GaAl₅As₆ [Pmm2], neutral vacancy on the aluminum sublattice (V_{Al}) (site 2 of 3), 24 atoms per supercell, pure elements as reference; GGA-PBE; defect formation enthalpy ΔH_f 3.7 eV
Mo₃Al₈ [C2/m], neutral vacancy on the molybdenum sublattice (V_{Mo}) (12-fold site), aluminum-rich, 33 atoms/cell; r2SCAN+D3(BJ)-ATM; defect formation enthalpy ΔH_f 1.1 eV
MoSTe [Cm], neutral hydrogen in an interstitial position (Hᵢ), 27 atoms per supercell, pure elements as reference; LDA (remark: doubtful: it includes the strain energy of another functional's geometry); defect formation enthalpy ΔH_f 0.8 eV
CuAu-ordered InGaSb₂ [P-4m2], neutral antimony on the indium site (Sb_{In}), 32 atoms per supercell, pure elements as reference; r²SCAN (remark: doubtful: it includes the strain energy of another functional's geometry); defect formation enthalpy ΔH_f 1.7 eV
Rb₂SnO₂ [P2₁2₁2₁], neutral vacancy on the rubidium sublattice (V_{Rb}) (4-fold site), 40 atoms per supercell, pure elements as reference; r²SCAN; defect formation enthalpy ΔH_f 2.8 eV
B20 NiSi [P2₁3], neutral nickel on the silicon site (Ni_{Si}), nickel-rich, 32 atoms/cell; GGA-PBEsol; defect formation enthalpy ΔH_f -2.3 eV
half-Heusler HfPdSn, neutral vacancy on the palladium sublattice (V_{Pd}), 24 atoms per supercell, pure elements as reference; r²SCAN; defect formation enthalpy ΔH_f 3.0 eV
Cd₂SeTe [P3m1], neutral vacancy on the tellurium sublattice (V_{Te}), 36-atom supercell at +1.5% equibiaxial strain parallel to (0001), pure elements as reservoirs; GGA-PBE (remark: doubtful); defect formation enthalpy ΔH_f 2.3 eV
B₂NAs [P-4m2], neutral arsenic on the nitrogen site (As_{N}), 32 atoms per supercell, pure elements as reference; PET-OMat-S (machine-learned potential); defect formation enthalpy ΔH_f 0.1 eV
Mg8S7Se [P3m1], neutral Mg vacancy (site 7 of 8), 48-atom cell, from the pure elements; AM05 (remark: doubtful: it includes the strain energy of another functional's geometry); defect formation enthalpy ΔH_f 6.0 eV
HfZr₃ [P-6m2], neutral vacancy on the hafnium sublattice (V_{Hf}), zirconium-rich, 36 atoms/cell; LAK (remark: doubtful: it includes the strain energy of another functional's geometry); defect formation enthalpy ΔH_f 2.5 eV
antifluorite Mg2Ge [Fm-3m], neutral Li interstitial, 24-atom cell, Mg-rich; GGA-PBEsol; defect formation enthalpy ΔH_f 0.0 eV